At the DFT-r2SCAN level, Nb4GaC3 (niobium gallium carbide) (P6_3/mmc, hexagonal) (+1.6% biaxial strain parallel to (0001), zero out-of-plane strain) shows a near-Fermi-level density of states (DOS, window half-width ≈ 0.4 eV) of 0.314 states/eV per atom, a strain energy of 11.18 meV/atom and a mean in-plane stress σ_∥ (positive = tensile) of 8.554 GPa.
According to DFT-r2SCAN, HfTa3SiC2 (Cmcm, orthorhombic) has a near-Fermi-level density of states (DOS, window half-width ≈ 0.4 eV) of 0.350 states/eV per atom.
According to DFT-PBEsol, TaV3Pd4 intermetallic (Fmm2, orthorhombic) has a near-Fermi-level density of states (DOS, window half-width ≈ 0.4 eV) of 0.899 states/eV per atom.
According to DFT-PBEsol, PdIr6Sn4 intermetallic (P3m1, trigonal) (using the PdNi6Sn4 cell parameters) has a near-Fermi-level density of states (DOS, window half-width ≈ 0.4 eV) of 0.552 states/eV per atom.
According to DFT-PBEsol, V2FePtNi4Pd4 (P1, triclinic) has a near-Fermi-level density of states (DOS, window half-width ≈ 0.4 eV) of 1.129 states/eV per atom, a DOS spin polarization near E_F of 5.08 % and a maximum spin magnetic moment on a single atom of 3.214 μB.
According to DFT-PBEsol, V2Pd intermetallic (Fmmm, orthorhombic) has a near-Fermi-level density of states (DOS, window half-width ≈ 0.4 eV) of 1.029 states/eV per atom.
At the DFT-PBEsol level, In5Te6 (indium telluride) (C2/m, monoclinic) shows a near-Fermi-level density of states (DOS, window half-width ≈ 0.4 eV) of 0.302 states/eV per atom, a G_Hill of 21.48 GPa, a Young's modulus (Voigt–Reuss–Hill average) of 54.75 GPa, a polycrystalline Poisson's ratio ν (Hill average) of 0.275, a polycrystalline P-wave velocity of 3.197 km s⁻¹ and a transverse acoustic velocity v_T in polycrystalline form of 1.782 km s⁻¹.
At the DFT-PBEsol level, Mg6RhPt5 (Cmmm) (-4.5% uniaxial strain along [010]) shows a near-Fermi-level density of states (DOS, window half-width ≈ 0.4 eV) of 0.286 states/eV per atom, a strain energy of 8.516 meV/atom and a uniaxial stress (+ tensile, − compressive) of -4.483 GPa.
At the DFT-HSE06 level, BaCoC2O6 (R-3m, rhombohedral) (non-spin-polarized) shows a near-Fermi-level density of states (DOS, window half-width ≈ 0.4 eV) of 0.211 states/eV per atom.
At the TPSS level, Sc3GeN2 (P6_3/mmc, hexagonal) (external pressure of 6 GPa) shows a near-Fermi-level density of states (DOS, window half-width ≈ 0.4 eV) of 0.196 states/eV per atom.
According to DFT-r2SCAN, Pd2Au5AgHg (P-1) (P-1 order with 0% unlike pairs) has a near-Fermi-level density of states (DOS, window half-width ≈ 0.4 eV) of 0.315 states/eV per atom and a ΔE relative to the Cm configuration of 0.006 meV/atom.
At the DFT-PBEsol level, HfTi3SiC2 (Cmcm) shows a near-Fermi-level density of states (DOS, window half-width ≈ 0.4 eV) of 0.470 states/eV per atom.
At the r2SCAN+rVV10 level, HfMo3Se2Te6 (P3m1, trigonal) (+2.4% [0001] uniaxial strain, lateral dimensions fixed) shows a near-Fermi-level density of states (DOS, window half-width ≈ 0.4 eV) of 0.211 states/eV per atom.
At the DFT-r2SCAN level, Y6As5S (C2/m, monoclinic) shows a near-Fermi-level density of states (DOS, window half-width ≈ 0.4 eV) of 0.162 states/eV per atom.
At the DFT-r2SCAN level, Fe5CoRh2 intermetallic (I4/mmm, tetragonal) shows a near-Fermi-level density of states (DOS, window half-width ≈ 0.4 eV) of 0.416 states/eV per atom, a DOS spin polarization near E_F of -42.87 % and a maximum spin magnetic moment on a single atom of 3.120 μB.
According to DFT (LDA), Ir4Ni intermetallic (C2/m, monoclinic) (external pressure of 8 GPa) has a near-Fermi-level density of states (DOS, window half-width ≈ 0.4 eV) of 1.104 states/eV per atom.